DFT results

* As4Ga5P2Sb (space group R3, #146): PBEsol cell volume per atom 23 Å3/atom
* As2Se3Y4 (space group P-6m2, #187): PBE VRH shear modulus G 21.44 GPa, Hill-averaged Young's modulus 57.06 GPa, elastic constant C11 96.62 GPa, elastic constant C12 53.48 GPa, elastic constant C13 23.64 GPa, elastic constant C33 111.5 GPa
* F8PbSnSr2 (space group P4mm, #99), on the lattice of Ba2PbSnF8: LDA hole effective mass (harmonic mean over directions) 2.598 m_e
* ordered Na0.5Li0.5Ta0.5Nb0.5O3 (space group R3, #146): PBEsol calculated smallest direct gap 3.188 eV
* BiPb (space group P4/mmm, #123): PBE average DOS within approximately ±0.2 eV of the Fermi level 0.539 states/eV per atom
* WMoTe4, sheet: PBEsol calculated smallest direct gap 1.183 eV
* boron antimonide (space group Pm-3m, #221): PBE cell volume per atom 16 Å3/atom
* BaCaHf2O6 (space group Amm2): PBEsol+U calculated E_gap 3.7 eV
* ordered In0.5Al0.5N (space group P3m1, #156), on the lattice of GaAlN2: PBEsol ε(0) 9
* WSi3O8 (space group C2): PBEsol (remark: doubtful: a missing or small moment may come from starting with too little spin, or none) m_e* 3.24 m_e
* IrNa4O6Ru (space group C2, #5): SevenNet-l3i5 (machine-learned potential) cell volume per atom 12 Å3/atom
* VCl2 (space group C2/m), -3% biaxial strain in the (001) plane, other dimensions held: LDA largest single-site spin moment (m_max) 2.780 μ_B